Simulation summary

HSE06 gives SnCdPbSe3 (P3m1, #156) a V/N of 26.5 Å3/atom.